Within PBEsol, Ga-doped tetragonal (P42/nmc) Hf0.5Zr0.5O2 with Ga on 6.25% of cation sites and compensating vacancies on 1.56% of O sites (on a (111) polar-phase template at 0% epitaxial strain, in its own energetically favored orientation, one Hf15Zr15Ga2O63 quasirandom configuration) (remark: the same calculation in r2SCAN+rVV10 missed its lab check; the tetragonal cell is distorted, and is tetragonal only on average; linear only in small fields) is found to have an ε_r^S (static, mean) of 54.1, a static κ normal to the film at fixed strain, fourfold axis about 55° off the film normal of 57.3, a lowest principal low-frequency permittivity at constant strain, electronic plus ionic of 20.4, an intermediate principal low-frequency dielectric constant at constant strain, ionic plus electronic of 66.7 and a largest principal static dielectric constant at fixed strain of 75.1.

Within PBEsol, tetragonal (P42/nmc) Hf0.5Zr0.5O2 with Ce on 6.25% of the cation sites (clamped to the polar phase's (001) plane at 0% biaxial strain, in its own lowest orientation, one quasi-random Hf15Zr15Ce2O64 cell) (remark: the same calculation in r2SCAN+rVV10 missed its lab check) is found to have an ε_r^S (static, mean) of 71.9, a static ε^S_33 in the film frame, with the fourfold axis in the film plane of 97.4, a lowest principal low-frequency permittivity at constant strain, electronic plus ionic of 20.1, an intermediate principal low-frequency dielectric constant at constant strain, ionic plus electronic of 90.7 and a largest principal static dielectric constant at fixed strain of 104.9.

Within LDA, SrTiO3 perovskite ((110) film, -1% epitaxial strain, C2/m phase, pseudocubic a ≤ b, monodomain, at constant strain and T = 0 K) (remark: the same calculation in r2SCAN+rVV10 missed its lab check; functionals disagree over twofold along one direction; functionals disagree on whether it's polar; omits the quantum motion that keeps real SrTiO3 non-polar) is found to have a mean zero-frequency dielectric permittivity ε(0) of 377, an out-of-plane ε(0) of 403, a total (electronic + ionic) dielectric constant along a of 462, a static relative permittivity along the b axis of 476 and a static dielectric tensor component ε_cc of 195.

the ferroelectric orthorhombic phase of HfO2 with 6.25% Ce on cation sites, the dopants filling neighbouring cation layers perpendicular to [010] one after another (unstrained Hf30Ce2O64 supercell) was studied in PBEsol, where its ε_r^S (static, mean) equals 23.6, its long-axis (a) static dielectric constant, strain-clamped equals 21.0, its ε_22^S (static) equals 25.8 and its clamped static relative permittivity along the polar axis c equals 24.1.

Ruddlesden-Popper Sr2TiO4 ((001) film clamped to the lattice of SrVO3, space group I4/mmm, the ideal Ruddlesden-Popper cell's axes a ≤ b, single domain at 0 K and fixed strain) was studied in PBEsol (remark: the same calculation in r2SCAN+rVV10 missed its lab check), where its mean zero-frequency dielectric permittivity ε(0) equals 42.0, its out-of-plane ε(0) equals 22.3, its total (electronic + ionic) dielectric constant along a equals 51.8, its static relative permittivity along the b axis equals 51.8 and its static dielectric tensor component ε_cc equals 22.3.

Hf0.75Zr0.25O2 in the tetragonal P42/nmc phase (zero pressure, one Hf24Zr8O64 SQS) was studied in PBEsol (remark: the same calculation in r2SCAN+rVV10 missed its lab check; functionals disagree widely), where its ε_r^S (static, mean) equals 72.9, its lowest principal low-frequency permittivity at constant strain, electronic plus ionic equals 18.4, its intermediate principal low-frequency dielectric constant at constant strain, ionic plus electronic equals 98.2 and its largest principal static dielectric constant at fixed strain equals 102.2.

Within r2SCAN+rVV10 with PBEsol's Born charges and ε∞, Ruddlesden-Popper-type Sr2ZrO4 (single-domain P42/ncm phase at 0 K, (001) thin film with +2% in-plane biaxial strain, axes as in the undistorted RP cell, a ≤ b, strain held fixed) (remark: not checked against measurements) is found to have a mean zero-frequency dielectric permittivity ε(0) of 23.9, an out-of-plane ε(0) of 13.6, a total (electronic + ionic) dielectric constant along a of 29.1, a static relative permittivity along the b axis of 29.1 and a static dielectric tensor component ε_cc of 13.6.

Within LDA, ZrO2 in the tetragonal P42/nmc phase (coherent with the (001) plane of the polar phase at +2% biaxial strain, in its own most stable orientation) (remark: the same calculation in r2SCAN+rVV10 missed its lab check; the tetragonal cell is distorted, and is tetragonal only on average) is found to have an ε_r^S (static, mean) of 18.2, a static ε^S_33 in the film frame, with the fourfold axis in the film plane of 19.7, a lowest principal low-frequency permittivity at constant strain, electronic plus ionic of 14.8, an intermediate principal low-frequency dielectric constant at constant strain, ionic plus electronic of 19.5 and a largest principal static dielectric constant at fixed strain of 20.2.

TiO2:Al (rutile, 2 Al_Ti + 1 V_O in 16 f.u.) (lowest arrangement found, (001) film at +1% biaxial strain, space group Fmm2, the ideal rutile cell's axes a ≤ b, single domain at 0 K and fixed strain) was studied in LDA (remark: the same calculation in r2SCAN+rVV10 missed its lab check; the rutile cell can't hold a distortion that may lower it; a very soft mode makes the permittivity uncertain normal to the film; functionals disagree over twofold along one direction; functionals disagree on whether it's polar; the cell is polar, so this may be a frozen ferroelectric's response; undoped rutile TiO2 comes out much too soft), where its mean zero-frequency dielectric permittivity ε(0) equals 498, its out-of-plane ε(0) equals 1260, its total (electronic + ionic) dielectric constant along a equals 115, its static relative permittivity along the b axis equals 115 and its static dielectric tensor component ε_cc equals 1260.

Within r2SCAN, polar orthorhombic (Pca21) Hf0.5Zr0.5O2 with Sc on 6.25% of the cation sites and F on 3.12% of the anion sites (stress-free, one quasi-random Hf15Zr15Sc2O62F2 cell) is found to have an ε_r^S (static, mean) of 23.0, a long-axis (a) static dielectric constant, strain-clamped of 20.1, an ε_22^S (static) of 24.4 and a clamped static relative permittivity along the polar axis c of 24.4.

Within PBEsol, TiO2 in the anatase structure ((001) film at +3% biaxial strain, space group P41212, the ideal anatase cell's axes a ≤ b, single domain at 0 K and fixed strain) (remark: the same calculation in r2SCAN+rVV10 missed its lab check) is found to have a mean zero-frequency dielectric permittivity ε(0) of 84.8, an out-of-plane ε(0) of 49.7, a total (electronic + ionic) dielectric constant along a of 102, a static relative permittivity along the b axis of 102 and a static dielectric tensor component ε_cc of 49.7.

Within LDA, Cd-doped tetragonal (P42/nmc) ZrO2 with Cd on 6.25% of cation sites and compensating vacancies on 3.12% of O sites (zero pressure, one Zr30Cd2O62 SQS) (remark: the same calculation in r2SCAN+rVV10 missed its lab check) is found to have an ε_r^S (static, mean) of 38.8, a lowest principal low-frequency permittivity at constant strain, electronic plus ionic of 23.7, an intermediate principal low-frequency dielectric constant at constant strain, ionic plus electronic of 41.7 and a largest principal static dielectric constant at fixed strain of 51.0.

Within r2SCAN+rVV10, samarium-doped HfO2 in the polar Pca2_1 phase, Sm on 18.8% of cation sites with compensating V_O on 4.69% of O sites (zero pressure, one Hf26Sm6O61 SQS) (remark: the polar phase is strongly distorted) is found to have an ε_r^S (static, mean) of 23.8, a long-axis (a) static dielectric constant, strain-clamped of 21.1, an ε_22^S (static) of 23.5 and a clamped static relative permittivity along the polar axis c of 26.7.

monoclinic P21/c Hf0.5Zr0.5O2 with 3.12% cation-site Sr doping and 1.56% of O sites vacant for charge compensation (on a (111) polar-phase template at +2% epitaxial strain, in its own energetically favored orientation, one Zr16Hf15SrO63 quasirandom configuration) was studied in PBEsol (remark: not checked against measurements), where its ε_r^S (static, mean) equals 20.7, its zero-frequency out-of-plane permittivity, strain-clamped, with long axis roughly 55° and twofold axis roughly 55° from the film normal and the normal in the obtuse monoclinic angle equals 21.7, its orientationally averaged ε_∞ equals 5.24, its lowest principal low-frequency permittivity at constant strain, electronic plus ionic equals 17.3, its intermediate principal low-frequency dielectric constant at constant strain, ionic plus electronic equals 22.1 and its largest principal static dielectric constant at fixed strain equals 22.6.

monoclinic P21/c Hf0.5Zr0.5O2 with 6.25% cation-site Ba doping and 3.12% of O sites vacant for charge compensation (on a (111) polar-phase template at -2% epitaxial strain, in its own energetically favored orientation, one Hf15Zr15Ba2O62 quasirandom configuration) was studied in PBEsol (remark: not checked against measurements), where its ε_r^S (static, mean) equals 20.9, its static out-of-plane κ at fixed strain, long axis ≈55° and twofold axis ≈55° from the film normal, normal within its acute angle equals 20.9, its orientationally averaged ε_∞ equals 5.10, its lowest principal low-frequency permittivity at constant strain, electronic plus ionic equals 16.4, its intermediate principal low-frequency dielectric constant at constant strain, ionic plus electronic equals 21.7 and its largest principal static dielectric constant at fixed strain equals 24.7.

tetragonal (P42/nmc) Hf0.5Zr0.5O2 with uncompensated vacancies on 4.69% of the O sites (stress-free, one quasi-random Hf16Zr16O61 cell) was studied in LDA (remark: the same calculation in r2SCAN+rVV10 missed its lab check), where its ε_r^S (static, mean) equals 46.8, its lowest principal low-frequency permittivity at constant strain, electronic plus ionic equals 19.9, its intermediate principal low-frequency dielectric constant at constant strain, ionic plus electronic equals 58.4 and its largest principal static dielectric constant at fixed strain equals 62.2.

Nd-doped tetragonal (P42/nmc) Hf0.5Zr0.5O2 with Nd on 18.8% of cation sites and compensating vacancies on 4.69% of O sites (zero pressure, one Hf13Zr13Nd6O61 SQS) was studied in LDA (remark: the same calculation in r2SCAN+rVV10 missed its lab check; the tetragonal cell is distorted, and is tetragonal only on average; the cell is held, and may deform if free; nearer to cubic than to tetragonal), where its ε_r^S (static, mean) equals 27.0, its lowest principal low-frequency permittivity at constant strain, electronic plus ionic equals 24.8, its intermediate principal low-frequency dielectric constant at constant strain, ionic plus electronic equals 27.2 and its largest principal static dielectric constant at fixed strain equals 29.0.

Within PBEsol, tetragonal (P42/nmc) ZrO2 with Si on 3.12% of the cation sites (stress-free, one quasi-random Zr31SiO64 cell) (remark: the same calculation in r2SCAN+rVV10 missed its lab check) is found to have an ε_r^S (static, mean) of 43.6, a lowest principal low-frequency permittivity at constant strain, electronic plus ionic of 21.7, an intermediate principal low-frequency dielectric constant at constant strain, ionic plus electronic of 54.1 and a largest principal static dielectric constant at fixed strain of 54.9.

W-doped polar orthorhombic (Pca2_1) Hf0.5Zr0.5O2 with W on 12.5% of the cation sites and compensating vacancies on 6.25% of the cation sites (zero pressure, one Zr14Hf12W4O64 SQS) was studied in PBEsol (remark: the polar phase is strongly distorted), where its ε_r^S (static, mean) equals 27.4, its long-axis (a) static dielectric constant, strain-clamped equals 24.7, its ε_22^S (static) equals 27.4 and its clamped static relative permittivity along the polar axis c equals 30.3.

monoclinic P21/c ZrO2 with 6.25% cation-site Dy doping and 1.56% of O sites vacant for charge compensation (zero pressure, one Zr30Dy2O63 SQS) was studied in PBEsol, where its ε_r^S (static, mean) equals 20.2, its lowest principal low-frequency permittivity at constant strain, electronic plus ionic equals 17.1, its intermediate principal low-frequency dielectric constant at constant strain, ionic plus electronic equals 20.8 and its largest principal static dielectric constant at fixed strain equals 22.7.

Ca-doped tetragonal (P42/nmc) Hf0.5Zr0.5O2 with Ca on 3.12% of cation sites and compensating vacancies on 1.56% of O sites (on a (001) polar-phase template at 0% epitaxial strain, in its own energetically favored orientation, one Zr16Hf15CaO63 quasirandom configuration) was studied in LDA (remark: the same calculation in r2SCAN+rVV10 missed its lab check; functionals disagree widely), where its ε_r^S (static, mean) equals 50.5, its static ε^S_33 in the film frame, with the fourfold axis in the film plane equals 64.7, its lowest principal low-frequency permittivity at constant strain, electronic plus ionic equals 20.2, its intermediate principal low-frequency dielectric constant at constant strain, ionic plus electronic equals 63.9 and its largest principal static dielectric constant at fixed strain equals 67.3.

Within PBEsol, Mo-doped t-ZrO2 (P42/nmc) with 6.25% of cation sites substituted and 3.12% of cation sites vacant for charge compensation (zero pressure, one Zr29Mo2O64 SQS) (remark: the same calculation in r2SCAN+rVV10 missed its lab check; the tetragonal cell is distorted, and is tetragonal only on average) is found to have an ε_r^S (static, mean) of 42.2, a lowest principal low-frequency permittivity at constant strain, electronic plus ionic of 25.6, an intermediate principal low-frequency dielectric constant at constant strain, ionic plus electronic of 48.3 and a largest principal static dielectric constant at fixed strain of 52.8.

cation-codoped polar orthorhombic ZrO2 containing Gd (12.5% of cation sites) and Nb (12.5% of cation sites) (zero pressure, one Zr24Gd4Nb4O64 SQS) was studied in LDA, where its ε_r^S (static, mean) equals 27.2, its long-axis (a) static dielectric constant, strain-clamped equals 22.9, its ε_22^S (static) equals 29.6 and its clamped static relative permittivity along the polar axis c equals 29.0.

gadolinium-doped ZrO2 in the polar Pca2_1 phase, Gd on 6.25% of cation sites with compensating V_O on 1.56% of O sites ((111) film, biaxial strain ε = -1%, one quasi-random cation arrangement in a Zr30Gd2O63 cell) was studied in r2SCAN+rVV10 (remark: not checked against measurements), where its ε_r^S (static, mean) equals 26.7, its out-of-plane static relative permittivity of the film, strain-clamped equals 25.8, its orientationally averaged ε_∞ equals 4.98, its long-axis (a) static dielectric constant, strain-clamped equals 20.8, its ε_22^S (static) equals 26.5 and its clamped static relative permittivity along the polar axis c equals 32.8.

monoclinic P21/c Hf0.5Zr0.5O2 with 6.25% cation-site Er doping and 1.56% of O sites vacant for charge compensation (on a (001) polar-phase template at 0% epitaxial strain, in its own energetically favored orientation, one Hf15Zr15Er2O63 quasirandom configuration) was studied in PBEsol (remark: not checked against measurements), where its ε_r^S (static, mean) equals 18.9, its static ε_zz at fixed strain, z along the film normal, the long axis along z and the twofold axis normal to z equals 16.2, its orientationally averaged ε_∞ equals 5.06, its lowest principal low-frequency permittivity at constant strain, electronic plus ionic equals 15.9, its intermediate principal low-frequency dielectric constant at constant strain, ionic plus electronic equals 20.1 and its largest principal static dielectric constant at fixed strain equals 20.7.

monoclinic P21/c ZrO2 with 6.25% cation-site Sr doping and 3.12% of O sites vacant for charge compensation (on a (001) polar-phase template at +2% epitaxial strain, in its own energetically favored orientation, one Zr30Sr2O62 quasirandom configuration) was studied in PBEsol (remark: not checked against measurements), where its ε_r^S (static, mean) equals 21.2, its static permittivity normal to the film at fixed strain, with its long axis in the film's plane and its twofold axis in the film's plane equals 23.9, its orientationally averaged ε_∞ equals 5.14, its lowest principal low-frequency permittivity at constant strain, electronic plus ionic equals 18.5, its intermediate principal low-frequency dielectric constant at constant strain, ionic plus electronic equals 21.2 and its largest principal static dielectric constant at fixed strain equals 24.0.

polar orthorhombic ZrO2 (space group 29) with a cation-site Ce fraction of 6.25% ((001) film, biaxial strain ε = -3%, one quasi-random cation arrangement in a Zr30Ce2O64 cell) was studied in PBEsol (remark: not checked against measurements), where its ε_r^S (static, mean) equals 25.5, its out-of-plane static relative permittivity of the film, strain-clamped equals 28.9, its orientationally averaged ε_∞ equals 5.69, its long-axis (a) static dielectric constant, strain-clamped equals 21.6, its ε_22^S (static) equals 26.2 and its clamped static relative permittivity along the polar axis c equals 28.9.

perovskite CaTiO3 with 1 Y for Ti and 1 Ta for Ti in 8 formula units (lowest arrangement found, stress-free, space group P1, pseudocubic axes a ≤ b ≤ c, single domain at 0 K and fixed strain) was studied in r2SCAN+rVV10 with PBEsol's Born charges and ε∞ (remark: this method missed its lab check; a very soft mode makes the permittivity uncertain along one axis; the cell is polar, so this may be a frozen ferroelectric's response; r2SCAN+rVV10 overestimates undoped CaTiO3's permittivity), where its mean zero-frequency dielectric permittivity ε(0) equals 146, its total (electronic + ionic) dielectric constant along a equals 107, its static relative permittivity along the b axis equals 250 and its static dielectric tensor component ε_cc equals 81.1.

a superlattice built from repeated rutile TiO2/ZrO2 (001) bilayers (3 and 3 cation planes in turn, stress-free, space group Amm2, the ideal rutile cell's axes a ≤ b, single domain at 0 K and fixed strain) was studied in PBEsol (remark: the same calculation in r2SCAN+rVV10 missed its lab check; the cell is polar, so this may be a frozen ferroelectric's response; undoped rutile TiO2 comes out much too soft), where its mean zero-frequency dielectric permittivity ε(0) equals 395, its out-of-plane static dielectric constant equals 83.3, its total (electronic + ionic) dielectric constant along a equals 550, its static relative permittivity along the b axis equals 550 and its static dielectric tensor component ε_cc equals 83.3.

vacancy-compensated Al-doped Pca2₁ HfO2 (Al on 12.5% of cation sites, vacancies on 3.12% of O sites) with the dopants filling adjacent cation planes normal to b in turn (unstrained Hf28Al4O62 supercell) was studied in LDA, where its ε_r^S (static, mean) equals 21.1, its long-axis (a) static dielectric constant, strain-clamped equals 19.5, its ε_22^S (static) equals 21.0 and its clamped static relative permittivity along the polar axis c equals 22.8.

Within PBEsol, Gd-doped tetragonal (P42/nmc) HfO2 with Gd on 6.25% of cation sites and compensating vacancies on 1.56% of O sites (on a (001) polar-phase template at -3% epitaxial strain, in its own energetically favored orientation, one Hf30Gd2O63 quasirandom configuration) (remark: the same calculation in r2SCAN+rVV10 missed its lab check) is found to have an ε_r^S (static, mean) of 42.1, a static dielectric constant ε_33 along the film normal (fixed strain, 4-fold axis along the normal) of 20.6, a lowest principal low-frequency permittivity at constant strain, electronic plus ionic of 20.5, an intermediate principal low-frequency dielectric constant at constant strain, ionic plus electronic of 51.1 and a largest principal static dielectric constant at fixed strain of 54.6.

Ce-substituted anatase TiO2 (1 Ce on Ti sites per 16 formula units) (stress-free, space group C2, the ideal anatase cell's axes a ≤ b, single domain at 0 K and fixed strain) was studied in LDA (remark: the same calculation in r2SCAN+rVV10 missed its lab check; a very soft mode makes the permittivity uncertain along one axis), where its mean zero-frequency dielectric permittivity ε(0) equals 73.6, its total (electronic + ionic) dielectric constant along a equals 96.2, its static relative permittivity along the b axis equals 96.2 and its static dielectric tensor component ε_cc equals 28.5.